compound	symmetry	theory	calculated E$_{gap}$ [eV]
InRbS$_{2}$	I-4m2	DFT-r2SCAN	2.06